Simulation summary

At the r²SCAN+rVV10 level, Sr<sub>6</sub>RhBi<sub>2</sub> [P-62m, no. 189] shows a formation energy from the elements of -0.7 eV/atom.

At the DFT-r2SCAN level, LaRh<sub>2</sub>GaAs [P4/nmm, no. 129] shows a formation energy from the elements of -1.0 eV/atom.

At the r²SCAN+U level, VMoF<sub>6</sub> [Fm-3m, no. 225] shows a formation energy from the elements of -3.0 eV/atom.

At the DFT-r2SCAN level, disodium hexachloropalladate [P2<sub>1</sub>/c, no. 14] shows a formation energy from the elements of -1.3 eV/atom.

According to DFT-r2SCAN, V<sub>3</sub>Co<sub>4</sub>B<sub>7</sub> [Cmcm, no. 63] has a formation energy from the elements of -0.5 eV/atom.

At the r²SCAN+rVV10 level, NbOI<sub>2</sub>Cl [C2, no. 5] shows a formation energy from the elements of -1.5 eV/atom.

According to DFT-r2SCAN, Cs<sub>3</sub>WH<sub>7</sub> [Fmm2, no. 42] has a formation energy from the elements of -0.2 eV/atom.

At the DFT-r2SCAN level, La<sub>3</sub>Ag<sub>8</sub>Al<sub>3</sub> [C2/m, no. 12] shows a formation energy from the elements of -0.3 eV/atom.

At the DFT-r2SCAN level, Rb<sub>2</sub>CoPu<sub>3</sub>O<sub>12</sub> [R-3m, no. 166] shows a formation energy from the elements of -2.3 eV/atom.

According to DFT-r2SCAN, V<sub>8</sub>Cr<sub>2</sub>Mn [C2/m, no. 12] has a formation energy from the elements of 0.0 eV/atom.

At the r²SCAN+U+rVV10 level, Pb<sub>5</sub>Cu<sub>2</sub>(CO<sub>3</sub>)(SO<sub>4</sub>)<sub>3</sub>(OH)<sub>6</sub> [Pmn2<sub>1</sub>, no. 31] shows a formation energy from the elements of -1.4 eV/atom.

According to DFT-r2SCAN, Sc<sub>3</sub>NiPt<sub>2</sub>In<sub>3</sub> [P-62m, no. 189] has a formation energy from the elements of -0.9 eV/atom.

At the DFT-r2SCAN level, AgGa<sub>2</sub>Al<sub>9</sub> [P4/mmm, no. 123] shows a formation energy from the elements of 0.1 eV/atom.

At the DFT-r2SCAN level, TlAgMoO<sub>5</sub> [C2/c, no. 15] shows a formation energy from the elements of -1.3 eV/atom.

At the DFT-r2SCAN level, PdCr<sub>2</sub>Se<sub>4</sub> [Fd-3m, no. 227] shows a formation energy from the elements of -0.6 eV/atom.

According to DFT-r2SCAN, ZrIr2Zn [P4/mmm] has a formation energy from the elements of -0.7 eV/atom.

At the DFT-r2SCAN level, Pd<sub>2</sub>ZnIn<sub>4</sub> [R-3m, no. 166] shows a formation energy from the elements of -0.4 eV/atom.

At the DFT-r2SCAN level, Rh2Pt8Sb [C2/m] shows a formation energy from the elements of -0.1 eV/atom.

According to DFT-r2SCAN, Co<sub>4</sub>Si [P-1, no. 2] has a formation energy from the elements of -0.1 eV/atom.

At the DFT-r2SCAN level, Sc<sub>3</sub>Co<sub>4</sub>P<sub>4</sub> [Immm, no. 71] shows a formation energy from the elements of -1.1 eV/atom.

At the DFT-r2SCAN level, Na2CePmS4 [P2/m] shows a formation energy from the elements of -2.1 eV/atom.

According to DFT-r2SCAN, TiTa<sub>2</sub>Mo [Immm, no. 71] has a formation energy from the elements of -0.1 eV/atom.

According to DFT-r2SCAN, Sc<sub>2</sub>ZnGa<sub>5</sub> [Pbam, no. 55] has a formation energy from the elements of -0.5 eV/atom.

At the DFT-r2SCAN level, Co<sub>2</sub>NiInN [P4/mmm, no. 123] shows a formation energy from the elements of 0.0 eV/atom.